Calculated properties

A Cl atom (in Cl4Si2; bonded to Si; one of 2 alike) of reacted Si2Cl6 (split into Cl4Si2 (on O and Ru) and 2 × Cl (on Ru)) on Ru(0001)-(2×2) with 0.25 ML of O in hcp sites (at a coverage of 0.99/nm²) was studied in RPBE ΔSCF on r²SCAN+rVV10 geometries (remark: its lab check passed, but had no case like this; other products may be lower), where its core-level Cl 2p3/2 binding energy (from the Fermi level, calibrated to one measured line) equals 198.75 eV.
The reaction Ta-O + NH3 → Ta-NH2 + H-O of one molecule with one Ta-O bond in amorphous Ta₂O₅ network (after reaction at a typical 2.02 Å bond between the Ta under attack (6 O neighbors) and the leaving O (2 Ta neighbors, bond angle 167°)) was studied in r²SCAN+rVV10 (remark: a learned potential made the glass; other bonds change too; the attacked bond doesn't fully break), where its distance from the attacked Ta to the leaving O equals 2.24 Å, its distance from the attacked Ta to the molecule's N equals 2.21 Å, its distance from the molecule's N to the transferred H equals 3.03 Å and its distance from the leaving O to the transferred H equals 0.98 Å.
An O atom (bonded to 1 In, 1 Ga and 1 Zn; 3.81 Å from the defect) at an O vacancy holding one H (charge -1; as H on metal; the missing O was bonded to 2 In and 1 Zn; nearest metals In at 1.8 Å, In at 1.8 Å, Zn at 2.0 Å, Ga at 3.0 Å and Ga at 3.4 Å) in a-InGaZnO₄ model prepared by cooling at 3 K/ps was studied in LAK on r²SCAN geometries (remark: such values missed their lab check; a learned potential made the glass; metals trap two of the electrons, and in HSE06 such forms are almost never as stable as charge +1), where its quadrupole coupling C_Q of ¹⁷O equals 3.43 MHz.
wurtzite AlN with Zn on 16.7% of the cation sites and Zr on 16.7% of the cation sites (stress-free, one quasi-random Al32Zn8Zr8N48 cell, single domain) was studied in HSE06 (remark: not checked against measurements), where its elastic constant C11 equals 315 GPa, its elastic constant C12 equals 142 GPa, its elastic constant C13 equals 122 GPa, its elastic constant C33 equals 259 GPa and its elastic constant C44 equals 95 GPa.
the gas-phase reaction Si(CH3)3(OCH3) + Si(O)(OSiH3)3 → Si(CH3)3(OCH2) + Si(OH)(OSiH3)3 (second reactant: a molecular model of a non-bridging oxygen, which is an Si-O radical; surface modeled: silica) was studied in PW6B95-D3(BJ)//ωB97X-D3(BJ) (remark: not checked against measurements), where its reaction enthalpy at 298 K equals -106.2 kJ/mol.
non-polar orthorhombic (Pbcn) Hf₀.₅Zr₀.₅O₂ with W on 12.5% of the cation sites and charge-compensating vacancies on 6.25% of the cation sites (no applied stress, one SQS realization with cell contents Zr₁₄Hf₁₂W₄O₆₄) was studied in r²SCAN+rVV10 (remark: not checked against measurements), where its shortest edge of the pseudocubic cell equals 4.980 Å, its middle edge of the pseudocubic cell equals 5.114 Å and its longest edge of the pseudocubic cell equals 5.414 Å.
Within PBEsol, an uncharged 180° domain wall in an NbOI2-type monolayer of NbOI2 (started between two pairs of chains, two walls per 4 cells) (remark: not checked against measurements; the wall may be at a saddle, and functionals differ widely) is found to have a wall energy (negative if stripes are preferred) of -0.02 meV/Å, a wall width (from the steepest gradient between rows) of 4.5 Å and a peak polar displacement between the walls as a share of the uniform layer's of 1.
The reaction O-H* + ZnEt2 → O-ZnEt* + C2H6 (ZnEt2 = diethylzinc) on a-Al₂O₃ (7.2 OH/nm²) (10 Pa gas pressure, 1.11 nm² cell) was studied in transition-state theory on r²SCAN+rVV10 (remark: not checked against measurements; one patch of a glass that a learned potential made; the slab has a lower form), where its Arrhenius activation energy of desorption of the gaseous product (250 °C) equals 0.22 eV, its log10 of the prefactor of desorption of the gaseous product in s⁻¹ (250 °C) equals 14.9 and its log10 of the rate constant of desorption of the gaseous product in s⁻¹ (250 °C) equals 12.8.
the gas-phase electron–SF₂Cl collision process yielding the SFCl⁺ fragment ion, a neutral F atom and 2 free electrons was studied in PBE0-D3(BJ)//ωB97X-D3(BJ) (remark: not checked against measurements), where its thermochemical threshold energy at 0 K equals 11.79 eV.
Within RPBE//r²SCAN+rVV10, the reaction Zn* + B(CH3)3(g) → [1 B in Zn's place, with 1 CH3 adsorbed]* + Zn(CH3)2(g) at a top Zn atom (originally bonded to 3 O) on bare wurtzite ZnO(10-10) (1.34 nm² cell) (remark: not checked against measurements) is found to have a reaction energy of the conversion of -1.32 eV.
Within r2SCAN, an In atom (neighbours O at 2.01, 2.07, 2.07 and 2.25 Å; nearest metal Zn at 3.16 Å; 2.31 Å from the defect) at an O vacancy (charge +1; the missing O was bonded to 1 In, 1 Ga and 1 Zn; nearest metals Ga at 1.6 Å, In at 2.3 Å, Zn at 2.6 Å, Ga at 3.4 Å and Zn at 3.5 Å) in a-InGaZnO (In:Ga:Zn = 2:1:1) (remark: not checked against measurements; a learned potential made the glass; this method's Ga and In couplings were 30 to 70% too small in two measured radicals; the isotropic part lacks core polarization; this form is never the stable one in HSE06) is found to have an isotropic ¹¹⁵In hyperfine coupling of 230 MHz, a principal ¹¹⁵In hyperfine value (smallest in size) of 199 MHz, a principal ¹¹⁵In hyperfine value (middle in size) of 202 MHz and a principal ¹¹⁵In hyperfine value (largest in size) of 289 MHz.
a single gas-phase pair of neutral Li and Tc atoms (pair energy minus the sum of the isolated-atom energies, lowest state found) was studied in scalar-relativistic PBE0 (remark: not checked against measurements), where its interaction energy (0.8 Å apart) equals 63.15 eV, its interaction energy (0.9 Å apart) equals 39.12 eV, its interaction energy (1 Å apart) equals 24.18 eV, its interaction energy (1.1 Å apart) equals 15.01 eV, its interaction energy (1.2 Å apart) equals 9.484 eV and its interaction energy (1.3 Å apart) equals 6.198 eV.
An inhibitor layer of bis(dimethylamino)dimethylsilane (bound by SiMe2(NMe2)2 → SiC4H12N* + C2H6N*) on clean TiN(100) (surface cell area 1.78 nm²) was studied in RPBE//r²SCAN+rVV10 (remark: r2SCAN+rVV10 missed its lab check on layers' densities and losses), where its saturation coverage (until sites run out or further molecules gain over 0.5 eV less than the first) equals 1.1 molecules per nm².
a missing silicon atom near the interface of pseudomorphic Si₀.₇₅Ge₀.₂₅ on Si(001) (interface 1, 3.4 Å into Si₀.₇₅Ge₀.₂₅, 4×Si coordination) was studied in HSE06 (remark: one site in one model; one charge is only metastable; a nearby site is lower; a lower state of another sort isn't counted; this method missed its lab check), where its vertical level above valence band of Si0.75Ge0.25 (charge +1 to 0) equals 0.01 eV, its relaxation energy after the vertical transition (charge +1 to 0) equals 0.21 eV and its mass-weighted displacement ΔQ between the charge states (+1/0) equals 4.8 amu^½ Å.
Within r²SCAN ΔSCF on r²SCAN+rVV10 geometries, an S atom (in C2H5S; bonded to C, and to Si of the surface; accepting an H bond from O) of reacted EtSH (split into C2H5S (on Si) and H (on O)) on dried amorphous SiO₂ substrate with exposed, strained silicon sites and 1.4 × 10¹⁴ free OH groups per cm² (at a coverage of 0.69/nm²) (remark: its lab check passed, but had no case like this; one small patch, and a learned potential made the glass; the surface is metastable, as it has a lower form; other products may be lower) is found to have a core-level S 2p3/2 binding energy (from the vacuum level of the adsorbate-free surface, calibrated to one measured line) of 168.22 eV.
Within optB88-vdW on rev-vdW-DF2 geometries, an ordered monolayer of the carboxylic acid C7H6O2 (R-COOH → RCOO* + H*, R = phenyl, H* on a surface anion) on TiO₂(101) (anatase, clean surface) (remark: this kind of calculation missed its lab check; at one density or more, protons moved, so the layer isn't quite the equation's product) is found to have a packing density with the lowest energy per molecule (out of 2.58, 3.45 and 5.17) of 3.45 molecules/nm².
Within r²SCAN+rVV10 with HSE06 band edges, the point defect I_Se in 3R-indium(II) selenide (Wyckoff 3a site with 3 In neighbours, mean distance 2.65 Å, chemical potentials set to the elemental phases) (remark: not checked against measurements) is found to have a formation energy with Fermi level in mid gap of 0.90 eV and a most stable charge with Fermi level in mid gap of 1 e.
gaseous GaH2(PH3) (name: dihydrido(phosphine)gallium) was studied in ωB97X-D3(BJ), where its Hirshfeld charge on the Ga atom equals 0.05 e, its Hirshfeld charge on each lone H on the central Ga equals -0.14 e, its Hirshfeld charge on the phosphine ligand equals 0.22 e, its Hirshfeld spin population on the Ga atom equals 0.72, its Hirshfeld spin population on each lone H on the central Ga equals 0.06 and its Hirshfeld spin population on the phosphine ligand equals 0.16.
gaseous ZrCl3(O2CH) (name: trichloro(formato)zirconium) was studied in B2GP-PLYP-D3(BJ)//ωB97X-D3(BJ) (remark: not checked against measurements), where its vertical ionization energy equals 11.53 eV, its adiabatic ionization energy equals 10.58 eV, its vertical electron affinity equals 0.89 eV, its adiabatic electron affinity equals 1.37 eV and its anion vertical detachment energy equals 1.87 eV.
Within HSE06, the point defect Ru_Ga in gallium monophosphide (net spin moment: 0 μB for charge +1, 1 μB for charge 0) is found to have a transition level above valence band (+1/0) of 0.83 eV and a transition level below conduction band (+1/0) of 1.43 eV.
Within ωB97X-D3(BJ), the reaction of RuOF₄ with HCl to form RuOClF₃ and HF in the gas phase is found to have a Ru-Cl distance (new bond in the first product) of 2.20 Å, a Ru-Cl Mayer bond order (new bond in the first product) of 1.06, a Hirshfeld charge on the Ru in the first product of 0.91 e, a H-F distance (new bond in the second product) of 0.93 Å and a H-F Mayer bond order (new bond in the second product) of 0.97.
Within r²SCAN+rVV10, a free-standing (101) film of 5 cation layers cut from tetragonal (P42/nmc) ZrO2 (indexed on a 3.6 × 3.6 × 5.2 Å cell, with 1 × (3 O replaced by 2 N) on each face per 45 Å² cell) (remark: not checked against measurements; it may have no barrier to the lower form; only metastable) is found to have a surface energy (mean of both faces, relative to the crystal and free NH3 and H2O at 0 K) of 3.21 J/m², an energy relative to the bulk monoclinic (P21/c) phase and free NH3 and H2O at 0 K of 972.8 meV per cation, an energy change from the bare film (per 3 O replaced by 2 N, taking up NH3 and giving off H2O, negative if favorable) of 4.973 eV, an energy above the lowest structure found for this film of 2 meV per cation, a magnitude of the difference between its faces' vacuum levels of 0.35 eV and a change in ionisation energy from the bare film (from the bulk band edge, mean of both faces) of -0.47 eV.
Within rev-vdW-DF2, Al(CH3CH(CH2)CH3)Br adsorbed on Al/Sc-terminated Al3Sc(111) is found to have a net Bader charge on the adsorbate of -0.40 e, a work function change on adsorption (one adsorbate per 1.16 nm²) of -0.22 eV and a highest harmonic wavenumber of the adsorbate of 3008 cm-1.
Y-substituted rutile TiO₂ with interstitial hydrogen (8-f.u. supercell, 2 Y_Ti, 2 H_i) (lowest arrangement found, stress-free, space group Ima2, the ideal rutile cell's axes a ≤ b, single domain at 0 K and fixed strain) was studied in r²SCAN+rVV10 with PBEsol's Born charges and ε∞ (remark: this method missed its lab check; undoped rutile TiO2 comes out much too soft), where its lowest principal static permittivity equals 22.3, its middle principal static permittivity equals 56.8 and its highest principal static permittivity equals 59.5.